Simulation summary

Ta2Pd3 (I4/mmm), (110) surface, 7.9 Å film by PBEsol → work function Φ 4.50 eV